the reaction Rh(CH2CHCHCH2)(Cp)* → Rh(CH2CHCHCH)(Cp)* + H* on Rh(111) precovered with 1.9 (Cp) per nm², 1.57 nm² cell by harmonic transition-state theory on rev-vdW-DF2 (remark: this method missed its lab check on clean surfaces' barriers; may be too fast, as any rise to the separated fragments isn't counted) -> common logarithm of the reaction probability per surface collision from the gas phase at 300 °C, layer blocking not included 0.0
wurtzite AlN (P63mc), Sr on Al's site, net spin 3 μB at charge +2 and 2 μB at charge +1, in a metastable form at charge +1 by DFT (r2SCAN) (remark: the spin is unsure; one charge would lose its carrier to a band; this method missed its lab check) -> (2+/+) defect level above the top of the valence band -0.19 eV, (2+/+) defect level below the bottom of the conduction band 5.10 eV